First-principles data

β-Si3N4(0001) with 6.0 NH2 and 6.0 NH per nm², etch step (*N)2(*NH)SiF + CH2F2(g) → (*N)2SiF2 + *NH(CH2F) (CH2F2 breaking the Si-N back bond (to *NH)), 1.50 nm² cell by r2SCAN+rVV10 (remark: this method missed its lab check on barriers) => ΔE‡ relative to the adsorbed state 3.84 eV, transition-state energy relative to the separated reactants 3.54 eV, E_a,overall (largest rise from any state to a later one) 3.84 eV
otherwise H-passivated Si(001)-2×1 surface with Ge as the topmost atomic layer, reaction GeH2* → Ge* + H2(g) (elimination from an adsorbed fragment; the group's H leaves with one of its own H atoms) bridging neighbouring atoms of two dimers in one row (Ge and Ge), 2.36 nm² supercell by ωB97M-V//r2SCAN+rVV10 with a CCSD(T) cluster correction (remark: not checked against measurements; a lower path may exist) => activation energy E_a 1.81 eV, backward barrier from the adsorbed products 1.22 eV
SiOCH, modeled as methylated amorphous SiO2 with 2.8 Si-CH3 and 1.4 OH per nm², reaction O-H* + SiPh(OMe)3 → O-SiPh(OMe)2* + MeOH (SiPh(OMe)3 = trimethoxy(phenyl)silane), surface cell area 1.45 nm² by optB88-vdW//r2SCAN+rVV10 (remark: r2SCAN+rVV10 missed its lab check on barriers; one patch of a glass that a learned potential made; the slab may have a lower form) => ΔE‡ (from the adsorbed state) 1.38 eV, transition-state energy relative to the separated reactants -0.05 eV
monoclinic HfO2(-111), hydroxylated (2.3 nm⁻² terminal OH, 2.3 nm⁻² bridging OH, 2.3 nm⁻² H2O), etch step *Hf + *OH + HF(g) + HF(g) → *Hf-F + HF(g) + H2O(g) (HF turning OH into H2O, with a second HF as the proton's relay), 1.31 nm² supercell by rev-vdW-DF2//r2SCAN+rVV10 (remark: not checked against measurements; a barrierless path may exist; a higher saddle may lie on the way; a lower path may exist; the saddle covers only a later part of the step) => activation energy from the initial state 0.05 eV, transition-state energy relative to the separated reactants -2.11 eV
β-ZrF4(100) with one added ZrF4 unit, ligand transfer F* + SiCl4 → Cl* + SiFCl3, which hands Cl to the added Zr atom (originally bonded to 6 F), 1.54 nm² cell by RPBE//r2SCAN+rVV10 (remark: r2SCAN+rVV10 missed its lab check on barriers) => ΔE‡ relative to the adsorbed state 0.72 eV, transition-state energy relative to the separated reactants 1.04 eV, backward barrier from the adsorbed product state 0.81 eV, largest cumulative energy rise from any state to a later one on the reaction and desorption pathway 1.04 eV
amorphous Al2O3 with 7.2 OH per nm², carrying the product of Mo(cht)(CO)3 → Mo(cht)(CO)2* + CO, reaction Mo(cht)(CO)2* + H2 → Mo(cht)(CO)2(H2) (which leaves the surface), surface cell area 1.11 nm² by HSE06-D3(BJ)//r2SCAN+rVV10 (remark: not checked against measurements; one patch of a glass that a learned potential made; the slab has a lower form) => ΔE‡ (from the adsorbed state) 0.86 eV, transition-state energy relative to the separated reactants 0.70 eV, reaction energy with the products still adsorbed, referenced to the separated reactants 0.28 eV, reaction energy including product desorption, relative to the separated reactants 1.36 eV, energy cost of desorbing the volatile by-product 1.08 eV
La2Si2O7 glass, reaction Si-O + H2O → Si-OH + H-O of one molecule with one Si-O bond, one typical bond, r(Si–O) = 1.6 Å, CN(attacked Si) = 4 O, CN(leaving O) = 1 Si + 2 La, θ at O = 124°, 134° relative to the bond by PBE0-D3(BJ) on r2SCAN+rVV10 geometries (remark: barely checked against measurements; a learned potential made the glass; other bonds change too; probably about 0.2 eV too low, to judge by coupled cluster on molecules; the search is unsure in glasses with a metal; the highest of 3 saddles; includes the molecule's move from another atom, where it may react more easily; a higher saddle may lie on the way) => barrier to reaction from the molecule's energetically most favourable state beside the bond 1.70 eV
amorphous hydrogenated silicon nitride (SiN:H) with 20 atomic percent hydrogen (simulation cell Si44N62H26), reaction Si-N + NH3 → Si-NH2 + H-N of one molecule with one Si-N bond, at one 1.79 Å bond picked for a low transition state and for a low product, with the attacked Si bonded to 1 H and 3 N, and the leaving N to 1 H and 2 Si at angles of 109° and 136° to the bond by PBE0-D3(BJ) on r2SCAN+rVV10 geometries (remark: barely checked against measurements; the glass is a bond-switching model; probably about 0.2 eV too low, to judge by coupled cluster on molecules) => barrier to reaction from the molecule's energetically most favourable state beside the bond 0.64 eV